First-principles data

| Formula | System | Theory | Remark | Schottky barrier for electrons ΦBn (P away from the contact) [eV] | Electron barrier height for polarization directed toward the interface [eV] | Hole Schottky barrier height with polarization pointing away from the interface [eV] | p-type Schottky barrier with polarisation pointing towards the interface [eV] |
|---|---|---|---|---|---|---|---|
| short-circuited thin-film capacitor of (001)-oriented P4mm BaTiO3 contacted by the LaO planes of two LaNiO3(001) electrodes | 17 cation-containing layers, TiO2 facing the electrodes, cubic LaNiO3 perovskite strained into registry with the film, atomically abrupt, monodomain | PBEsol on r2SCAN+rVV10 geometries | the same calculation in HSE06 missed its lab check; carriers spilled into the film in r2SCAN+rVV10, so barriers and fields reflect a pinned band edge, not the interface | 0.46 | -0.38 | 1.34 | 2.18 |
| w-Al0.67Sc0.33N(0001) capacitor (Al(111) electrodes, shorted, V = 0) | 8 cation planes thick, ordered alloy with zigzag chains of the rarer cation, fcc Al strained to fit the film, abrupt single-domain model, with 1/3 F added for each outermost cation at its top interface, polarized away from the top interface | LDA on r2SCAN+rVV10 geometries | the same calculation in HSE06 missed its lab check; an electrode reconstructed | 1.30 | 0.67 | 1.29 | 1.92 |
| shorted parallel-plate capacitor made of (0001)-oriented WZ AlN and (001)-oriented, cobalt-terminated CoSi2 electrodes | abrupt single-domain model, 8 cation planes across the film, CoSi2 (Fm-3m fluorite) lattice-matched to the film by strain | PBEsol on r2SCAN+rVV10 geometries | the same calculation in HSE06 missed its lab check; an electrode reconstructed | 3.05 | 1.78 | 1.13 | 2.40 |
| shorted parallel-plate capacitor made of (0001)-oriented WZ Al0.75Sc0.25N and (111)-oriented, silicon-terminated NiSi2 electrodes | 8 cation planes thick, ordered alloy with zigzag chains of the rarer cation, fluorite-type NiSi2 strained to fit the film, abrupt single-domain model | RPBE on r2SCAN+rVV10 geometries | the same calculation in HSE06 missed its lab check | 1.95 | 1.87 | 1.71 | 1.80 |
| a shorted capacitor of tetragonal (P4mm) BaTiO3 (001) between Co-ended CoAl(001) electrodes | 17 cation planes thick, ending in TiO2, CsCl-type CoAl strained to fit the film, abrupt single-domain model | PBEsol on r2SCAN+rVV10 geometries | the same calculation in HSE06 missed its lab check; carriers spilled into the film in r2SCAN+rVV10, so barriers and fields reflect a pinned band edge, not the interface | 0.44 | -0.15 | 1.38 | 1.96 |
| a shorted capacitor of wurtzite AlN (0001) between N-ended MoN(0001) electrodes | 8 cation planes thick, NiAs-type MoN strained to fit the film, abrupt single-domain model | RPBE on r2SCAN+rVV10 geometries | the same calculation in HSE06 missed its lab check; an electrode reconstructed | 2.72 | 3.44 | 1.64 | 0.92 |
| w-AlN(0001) capacitor (Rh(111) electrodes, shorted, V = 0) | 8 cation layers, fcc rhodium pseudomorphic to the film, single ferroelectric domain, abrupt junctions | self-consistent HSE06 on r2SCAN+rVV10 geometries | the same calculation in HSE06 missed its lab check; a hybrid is unreliable in the metal | 3.92 | 3.77 | 1.75 | 1.90 |
| short-circuited TaN(111)/HfO2(001)/TaN(111) capacitor with a polar Pca2_1 film and Ta-terminated electrodes | abrupt monodomain MFM stack, ferroelectric of 8 cation layers, rs-TaN strained to its lattice, P with respect to cubic fluorite | LDA on r2SCAN+rVV10 geometries | the same calculation in HSE06 missed its lab check; an electrode reconstructed | 1.01 | 1.62 | 3.32 | 2.72 |
| a shorted capacitor of tetragonal (P4mm) PbTiO3 (001) between Cr(001) electrodes | 17 cation planes thick, ending in PbO, bcc Cr strained to fit the film, abrupt single-domain model | PBEsol with a finer k-mesh on r2SCAN+rVV10 geometries | the same calculation in HSE06 missed its lab check; carriers spilled into the film in r2SCAN+rVV10, so barriers and fields reflect a pinned band edge, not the interface | -0.10 | 0.08 | 1.80 | 1.62 |
| a shorted capacitor of polar (Pca21) ZrO2 (001) between Zr-ended ZrN(111) electrodes | 8 cation planes thick, rock-salt ZrN strained to fit the film, abrupt single-domain model, polarization counted from cubic fluorite | spin-polarized r2SCAN+rVV10 on geometries relaxed without spin | the same calculation in HSE06 missed its lab check; the electrode is strained by up to 6.2%; a band edge is near the Fermi level in r2SCAN+rVV10, so carriers may spill into the film | 0.68 | 0.31 | 3.74 | 4.11 |
| short-circuited TiN(111)/Hf0.5Zr0.5O2(001)/TiN(111) capacitor with a polar Pca2_1 film and Ti-terminated electrodes | 8 cation planes thick, ordered alloy, at -2% biaxial strain, rock-salt TiN strained to fit the film, abrupt single-domain model, polarization counted from cubic fluorite | spin-polarized r2SCAN+rVV10 on geometries relaxed without spin | the same calculation in HSE06 missed its lab check | 0.99 | 0.60 | 3.63 | 4.03 |
| zero-bias MIM junction of FE Hf0.5Zr0.5O2(001) (Pca2_1) with Mo(110) on both sides | monodomain layer 8 cation planes thick, ordered cation sublattice, +2% strain along both in-plane axes, abrupt junctions, bcc Mo strained to be commensurate with the layer, P taken as the difference from cubic fluorite | HSE06 band edges on the r2SCAN+rVV10 line-up | this method missed its lab check | 1.97 | 1.86 | 3.76 | 3.87 |